First-principles data

- electron-impact ion-pair formation from gas-phase W(CO)₅(N₂) producing W(CO)₅⁻ and N₂⁺: PBE0-D3(BJ)//ωB97X-D3(BJ) (remark: not checked against measurements) 0 K thermochemical threshold energy 14.55 eV
- the gas-phase dissociative electron attachment e⁻ + C6HF5 → C6HF4 (SMILES Fc1[c]cc(F)c(F)c1F) + F⁻, parent molecule: pentafluorobenzene: B2GP-PLYP-D3(BJ)//ωB97X-D3(BJ) (remark: not checked against measurements) 0 K thermochemical threshold energy 1.93 eV
- gas-phase dissociative electron attachment e⁻ + TaF5(PMe3) → TaF4(PMe3) + F⁻: r2SCAN-D4//ωB97X-D3(BJ) (remark: not checked against measurements) 0 K thermochemical threshold energy 3.04 eV
- the gas-phase dissociative electron attachment e⁻ + CH2C≡CH → CH2C + CH⁻, parent molecule: propargyl radical: ωB97M-V//ωB97X-D3(BJ) (remark: not checked against measurements) 0 K thermochemical threshold energy 5.39 eV
- ion-pair dissociation of gaseous Ta(OH) into Ta⁺ and OH⁻ by electron impact: r2SCAN-D4//ωB97X-D3(BJ) (remark: not checked against measurements; an atom's spin-orbit lowering may be too small) 0 K thermochemical threshold energy 10.40 eV
- Fe(CO)₄⁻ formation through loss of neutral NH₃ in DEA to gaseous Fe(CO)₄(NH₃): r2SCAN-D4//ωB97X-D3(BJ) (remark: not checked against measurements; the double hybrid and the other functionals disagree) 0 K thermochemical threshold energy -1.45 eV
- gas-phase dissociative ionization e⁻ + In(O)Me → InMe + O⁺ + 2 e⁻: B2GP-PLYP-D3(BJ)//ωB97X-D3(BJ) (remark: not checked against measurements) 0 K thermochemical threshold energy 17.10 eV
- electron-induced loss of a singly charged oxygen cation from gas-phase SO₂ leaving neutral SO and 2 free electrons: r2SCAN-D4//ωB97X-D3(BJ) (remark: not checked against measurements) 0 K thermochemical threshold energy 19.11 eV
- electron-induced heterolytic cleavage RuH₂F → RuH₂⁺ + F⁻ with isomerization of the cation in the gas phase: CCSD(T)//ωB97X-D3(BJ) (remark: not checked against measurements; a species has a lower, rearranged form) 0 K thermochemical threshold energy 8.24 eV
- gas-phase dissociative electron attachment e⁻ + Te(NMe2)(OH) → Te(OH) + NMe2⁻: ωB97M-V//ωB97X-D3(BJ) (remark: not checked against measurements) 0 K thermochemical threshold energy 1.47 eV
- gas-phase dissociative electron attachment e⁻ + TaCl5(NCMe) → TaCl4(NCMe)⁻ + Cl, NCMe: acetonitrile: PBE0-D3(BJ)//ωB97X-D3(BJ) (remark: not checked against measurements) 0 K thermochemical threshold energy 1.85 eV
- gas-phase dissociative ionization e⁻ + SiMeI2 → SiI2 + CH3⁺ + 2 e⁻: CCSD(T)//ωB97X-D3(BJ) (remark: not checked against measurements) 0 K thermochemical threshold energy 11.89 eV
- the gas-phase ion-pair formation e⁻ + SeF6 → SeF5⁺ + F⁻ + e⁻: r2SCAN-D4//ωB97X-D3(BJ) (remark: not checked against measurements) 0 K thermochemical threshold energy 11.20 eV
- the gas-phase dissociative ionization e⁻ + Te(CF3)Cl → TeCl⁺ + CF3 + 2 e⁻: ωB97M-V//ωB97X-D3(BJ) (remark: not checked against measurements) 0 K thermochemical threshold energy 10.98 eV
- gas-phase dissociative electron attachment e⁻ + BCl3(PMe3) → BCl3⁻ + PMe3: B2GP-PLYP-D3(BJ)//ωB97X-D3(BJ) (remark: not checked against measurements) 0 K thermochemical threshold energy 0.87 eV
- gas-phase ion-pair formation e⁻ + MoCl4(NMe2) → MoCl3(NMe2)⁺ + Cl⁻ + e⁻: B2GP-PLYP-D3(BJ)//ωB97X-D3(BJ) (remark: not checked against measurements; spin-contaminated) 0 K thermochemical threshold energy 6.26 eV
- gas-phase dissociative ionization e⁻ + BMe2(OAc) → BMe2 + OAc⁺ (rearranged) + 2 e⁻: ωB97M-V//ωB97X-D3(BJ) (remark: not checked against measurements) 0 K thermochemical threshold energy 13.44 eV
- gas-phase dissociative ionization e⁻ + TiEtCl → TiCl⁺ + C2H5 + 2 e⁻: B2GP-PLYP-D3(BJ)//ωB97X-D3(BJ) (remark: not checked against measurements) 0 K thermochemical threshold energy 9.49 eV
- gas-phase ion-pair formation e⁻ + SiH3(vinyl) → SiH3⁻ + C2H3⁺ + e⁻: r2SCAN-D4//ωB97X-D3(BJ) (remark: not checked against measurements) 0 K thermochemical threshold energy 11.24 eV
- the gas-phase dissociative electron attachment e⁻ + AsMe2(NHMe) → AsMe2⁻ + NHMe: r2SCAN-D4//ωB97X-D3(BJ) (remark: not checked against measurements) 0 K thermochemical threshold energy 1.85 eV
- the gas-phase dissociative ionization e⁻ + Pt(MeCp)Me3 → PtMe3⁺ + MeCp + 2 e⁻: PBE0-D3(BJ)//ωB97X-D3(BJ) (remark: not checked against measurements) 0 K thermochemical threshold energy 9.65 eV
- gas-phase dissociative ionization e⁻ + ZrMeCl2 → ZrCl2 + CH3⁺ + 2 e⁻: PBE0-D3(BJ)//ωB97X-D3(BJ) (remark: not checked against measurements) 0 K thermochemical threshold energy 13.08 eV
- the gas-phase dissociative ionization e⁻ + SnCl4(OMe2) → SnCl4⁺ + Me2O + 2 e⁻: PBE0-D3(BJ)//ωB97X-D3(BJ) (remark: not checked against measurements) 0 K thermochemical threshold energy 11.40 eV
- reaction SiFCl₂Br(g) + e⁻ → SiFCl₂⁺(g) + Br⁻(g) + e⁻: CCSD(T)//ωB97X-D3(BJ) (remark: not checked against measurements) 0 K thermochemical threshold energy 8.90 eV
- gas-phase ion-pair formation e⁻ + GeMe3Br → GeMe2Br⁺ + CH3⁻ + e⁻: r2SCAN-D4//ωB97X-D3(BJ) (remark: not checked against measurements) 0 K thermochemical threshold energy 10.17 eV
- the gas-phase ion-pair formation e⁻ + IrMeCl3 → IrMeCl2⁺ + Cl⁻ + e⁻: CCSD(T)//ωB97X-D3(BJ) (remark: not checked against measurements; a ground state's spin is unsure) 0 K thermochemical threshold energy 8.15 eV
- the gas-phase dissociative electron attachment e⁻ + SnH2(NMe2)2 → SnH(NMe2)2 + H⁻: PBE0-D3(BJ)//ωB97X-D3(BJ) (remark: not checked against measurements) 0 K thermochemical threshold energy 2.21 eV
- gas-phase ion-pair formation e⁻ + HfMeF2 → HfF2⁺ + CH3⁻ + e⁻: ωB97M-V//ωB97X-D3(BJ) (remark: not checked against measurements) 0 K thermochemical threshold energy 10.67 eV
- gas-phase ion-pair formation e⁻ + HfCl3(NMe2) → HfCl3⁺ + NMe2⁻ + e⁻: PBE0-D3(BJ)//ωB97X-D3(BJ) (remark: not checked against measurements) 0 K thermochemical threshold energy 11.45 eV
- gas-phase dissociative electron attachment e⁻ + tmeda → (CH3)2NCH2CH2⁻ + NMe2, parent molecule: tetramethylethylenediamine: CCSD(T)//ωB97X-D3(BJ) (remark: not checked against measurements) 0 K thermochemical threshold energy 3.06 eV
- Zr⁻ production from gas-phase ZrO by electron attachment with O atom loss: PBE0-D3(BJ)//ωB97X-D3(BJ) (remark: not checked against measurements; a ground state's spin is unsure; an atom's spin-orbit lowering may be too small) 0 K thermochemical threshold energy 7.15 eV
- gas-phase dissociative ionization e⁻ + HfCl2(OiPr) → HfCl2⁺ + OiPr + 2 e⁻: r2SCAN-D4//ωB97X-D3(BJ) (remark: not checked against measurements) 0 K thermochemical threshold energy 12.76 eV